Computed values

Sr2H2ClBr (space group P4mm, tetragonal), at 16 GPa by PBEsol -> lowest optical phonon at the zone centre (negative if imaginary) 112.8 cm⁻¹, mean electronic relative permittivity 4.484, long-wavelength refractive index (mean over directions) 2.117, birefringence (extraordinary less ordinary index) 0.017
InAlSb2 (space group P3m1), on the lattice of GaAlSb2 by PBEsol -> lowest optical phonon at the zone centre (negative if imaginary) 13.58 cm⁻¹
wurtzite zinc oxide (space group P63mc, hexagonal), -2% uniaxial strain along [1-100] by Tersoff (force field) -> lowest optical phonon at the zone centre (negative if imaginary) 148.4 cm⁻¹
WSSe, free-standing 2D crystal, +1% uniaxial strain in its plane, at right angles to a shortest lattice vector by PET-OMat-S (machine-learned potential) -> lowest optical phonon at the zone centre (negative if imaginary) 107.8 cm⁻¹
LaYIn2O6 (space group P4/mmm, tetragonal) by SevenNet-0 (machine-learned potential) -> lowest optical phonon at the zone centre (negative if imaginary) -237.3 cm⁻¹
LiLaBr4 (space group R-3m) by PBE+D3(BJ) -> lowest optical phonon at the zone centre (negative if imaginary) -145.5 cm⁻¹
zincblende gallium nitride, +2.4% uniaxial strain along [001], other dimensions held by GFN1-xTB (tight binding) -> lowest optical phonon at the zone centre (negative if imaginary) 393.6 cm⁻¹
GaInO3 (space group P63/mmc, hexagonal), on the lattice of ScInO3 by PBE -> lowest optical phonon at the zone centre (negative if imaginary) 73.28 cm⁻¹
CsReS4 (space group I41/amd, tetragonal) by PBE -> lowest optical phonon at the zone centre (negative if imaginary) -25.84 cm⁻¹
Cs2LiBiCl6 (space group P4/mmm, tetragonal) by PBEsol -> lowest optical phonon at the zone centre (negative if imaginary) -56.72 cm⁻¹
CoPdPt (space group I4mm) by EAM (force field) -> lowest optical phonon at the zone centre (negative if imaginary) 108.6 cm⁻¹
ordered Ge0.25Si0.75 (space group R3m, rhombohedral) by PBEsol -> lowest optical phonon at the zone centre (negative if imaginary) 91.30 cm⁻¹
rhombohedral antimony by PBE -> lowest optical phonon at the zone centre (negative if imaginary) 106.3 cm⁻¹
CuAu-ordered GaP0.5As0.5 by PBEsol -> lowest optical phonon at the zone centre (negative if imaginary) 85.23 cm⁻¹
Ge5Si (space group Imm2, orthorhombic), +1% biaxial strain in the (001) plane, other dimensions held by SevenNet-0 (machine-learned potential) -> lowest optical phonon at the zone centre (negative if imaginary) 69.58 cm⁻¹
ordered Mg0.5Zn0.5O (space group P4/mmm, tetragonal) by MACE-MPA-0 (machine-learned potential) -> lowest optical phonon at the zone centre (negative if imaginary) 166.9 cm⁻¹
delafossite copper indium oxide (space group R-3m, rhombohedral), +1% biaxial strain in the (10-10) plane, other dimensions held by PBEsol -> lowest optical phonon at the zone centre (negative if imaginary) 124.7 cm⁻¹
PbGe3O8 (space group Cmmm, orthorhombic), on the lattice of PbSn3O8 by PBEsol -> lowest optical phonon at the zone centre (negative if imaginary) -115.2 cm⁻¹
Sb2SeTe2, free-standing 2D crystal by MACE-MPA-0 (machine-learned potential) -> lowest optical phonon at the zone centre (negative if imaginary) 49.54 cm⁻¹
ordered Sn0.5Ge0.5Se0.5Te0.5 (space group R3m, rhombohedral) by r2SCAN -> lowest optical phonon at the zone centre (negative if imaginary) 54.72 cm⁻¹
AgNiAl2 (space group R3m, rhombohedral) by PET-OMat-S (machine-learned potential) -> lowest optical phonon at the zone centre (negative if imaginary) 76.51 cm⁻¹
ordered Ge0.5Si0.5O2 (space group Cmmm, orthorhombic), +1.5% biaxial strain in the (001) plane, other dimensions held by PET-OMat-S (machine-learned potential) -> lowest optical phonon at the zone centre (negative if imaginary) 174.5 cm⁻¹
Ta2NbSbO10 (space group Amm2, orthorhombic) by PET-MAD-S 1.6 (machine-learned potential) -> lowest optical phonon at the zone centre (negative if imaginary) 50.34 cm⁻¹
ZrPI (space group P3m1, trigonal) by vdW-DF2 -> lowest optical phonon at the zone centre (negative if imaginary) 72.04 cm⁻¹
PdAuSn8 (space group C222, orthorhombic) by PBEsol -> lowest optical phonon at the zone centre (negative if imaginary) 37.88 cm⁻¹
L10 PdZn (space group P4/mmm), -1.6% uniaxial strain along [001] by rVV10 -> lowest optical phonon at the zone centre (negative if imaginary) 166.1 cm⁻¹
ordered Cd0.5Hg0.25Zn0.25S (space group Cm, monoclinic) by PET-OMat-S (machine-learned potential) -> lowest optical phonon at the zone centre (negative if imaginary) -95.71 cm⁻¹
ordered Mg0.75Zn0.25Se (space group Cmmm, orthorhombic) by r2SCAN -> lowest optical phonon at the zone centre (negative if imaginary) 53.74 cm⁻¹
Sr2CaO3 (space group P-3m1) by PBEsol -> lowest optical phonon at the zone centre (negative if imaginary) 99.45 cm⁻¹
PdAu (space group R-3m, rhombohedral) by PBEsol -> lowest optical phonon at the zone centre (negative if imaginary) 85.47 cm⁻¹
RuSi2 (space group Fm-3m, cubic) by PBEsol -> lowest optical phonon at the zone centre (negative if imaginary) 263.4 cm⁻¹
PbHfO3 (lead hafnate) (space group P4mm, tetragonal) by rev-vdW-DF2 -> lowest optical phonon at the zone centre (negative if imaginary) -50.07 cm⁻¹